cubic Pd$_{16}$S$_{7}$ [#217] by DFT-r2SCAN => bulk modulus 143 GPa
orthorhombic Ta$_{5}$Nb$_{6}$Mo [#65] by DFT-r2SCAN => unscreened free-carrier plasma energy ħω_p 6.84 eV, lowest principal unscreened plasma frequency 6.31 eV, first (lowest) plasmon energy 11.51 eV, plasmonic figure of merit −ε′/ε″ at 633 nm 0.08, solar absorptivity of the opaque material 32 %, visible light transmittance of a 10 nm film 25 %
tetragonal HfTiSb [#129] by DFT-r2SCAN => reflectance at 450 nm 45 %, reflectance at 550 nm 51 %, reflectance at 633 nm 53 %, reflectance at 650 nm 53 %
tetragonal Mn$_{6}$FeSnN$_{2}$ [#123] by DFT-r2SCAN => stiffness coefficient c$_{11}$ 220 GPa, stiffness coefficient c$_{12}$ 73.2 GPa, stiffness coefficient c$_{13}$ 81.2 GPa, stiffness coefficient c$_{33}$ 217 GPa, stiffness coefficient c$_{44}$ 77.1 GPa, stiffness coefficient c$_{66}$ 78.2 GPa
orthorhombic Pt$_{2}$HfGe [#63] by DFT-r2SCAN => average net Bader charge per Pt atom -1.05 e, average net Bader charge per Hf atom 1.92 e, average net Bader charge per Ge atom 0.18 e
Ca3BiP [Pnma] by r2SCAN+rVV10 => B/G ratio 1.84, longitudinal sound velocity 4.29 km/s, transverse sound velocity 2.41 km/s, average speed of sound 2.68 km/s, Θ$_{D}$ 254 K, minimum lattice thermal conductivity 0.51 W/m-K
tetragonal RbNa$_{2}$VO$_{4}$ [#121] by DFT-r2SCAN => energy separation ΔE to the next valence band 0.00 eV
monoclinic SbPF$_{6}$ [#6] by r2SCAN+rVV10 => ΔH$_{f}$ -2.48 eV/atom
orthorhombic Y$_{6}$Ir$_{2}$Ge [#71] by DFT-r2SCAN => n(Ge 4p) per atom summed over filled states 3.2, barycentre of the filled part of the Ge 4p band referenced to the Fermi energy -2.38 eV
Sc3PdAu2In3 [P-62m] by DFT-r2SCAN (remark: metallic, and in good metals electrons carry most of the heat) => B/G ratio 2.13, longitudinal sound velocity 4.33 km/s, transverse sound velocity 2.33 km/s, average speed of sound 2.60 km/s, Θ$_{D}$ 285 K, minimum lattice thermal conductivity 0.68 W/m-K
NaTi2(P2O7)2 [P1] by DFT-HSE06 => calculated bandgap 1.81 eV
tetragonal Mg$_{2}$WRh$_{5}$B$_{2}$ [#127] by DFT-r2SCAN => reflectance at 450 nm 50 %, reflectance at 550 nm 46 %, reflectance at 633 nm 47 %, reflectance at 650 nm 48 %